{"formula": "CI3F3Si", "sg": "C2/m", "case": "at 4.5 GPa", "xc": "HSE06+D3", "longest I bond length in the first coordination shell [Å]": 2.378, "ΔV/V0 [%]": -28.26}
{"formula": "orthorhombic C5H3I2N", "sg": "Fmm2", "case": "P = 1 GPa", "xc": "HSE06+D3", "longest I bond length in the first coordination shell [Å]": 2.094, "ΔV/V0 [%]": -9.393}